Computed values

- Cd2ZnSeTe2 (P3m1, trigonal): PET-OMAD-S (machine-learned potential) formation energy -0.42 eV per atom
- ordered ZnSe0.5Te0.5 (P3m1, trigonal): LAK formation energy -0.72 eV per atom
- CdZn2P2 (P-42m, tetragonal): PET-OMat-S (machine-learned potential) formation energy 0.05 eV per atom
- HfNbTi2O8 (P422): DFT-LDA (remark: doubtful: it includes the strain energy of another functional's geometry) formation energy -3.38 eV per atom
- ordered Ba0.5Sr0.5Hf0.5Ti0.5O3 (Pmm2, orthorhombic): GGA-PBEsol formation energy -3.35 eV per atom
- Pb2SiC (Pmm2, orthorhombic): GGA-PBE formation energy 0.46 eV per atom
- Y3ScO6 (R3): GGA-PBEsol formation energy -3.64 eV per atom
- TiSn2SiO8 (P-1, triclinic): GGA-PBEsol formation energy -2.31 eV per atom
- NbTiAlC (P-6m2): GGA-PBE (remark: doubtful: it includes the strain energy of another functional's geometry) formation energy -0.69 eV per atom
- Na2SnCAsO7 (P21/m, monoclinic): LAK (remark: doubtful: it includes the strain energy of another functional's geometry) formation energy -1.70 eV per atom
- ordered In0.5Ga0.5Te (P-6m2, hexagonal): RPBE+D3 (remark: doubtful: it includes the strain energy of another functional's geometry) formation energy -0.38 eV per atom
- Pb3Zn2SeTe4 (C2/m, monoclinic): GGA-PBE (remark: doubtful: it includes the strain energy of another functional's geometry) formation energy -0.33 eV per atom
- Sr2BiNbO6 (I4/m, tetragonal): GGA-PBE (remark: doubtful: it includes the strain energy of another functional's geometry) formation energy -2.41 eV per atom
- CaHF (F-43m): SevenNet-l3i5 (machine-learned potential) formation energy -2.24 eV per atom
- Li3Ag2F5 (Immm, orthorhombic): PET-MAD-S 1.6 (machine-learned potential) formation energy -2.34 eV per atom
- SnGe (F-43m): MS2 (remark: doubtful: it includes the strain energy of another functional's geometry) formation energy 0.03 eV per atom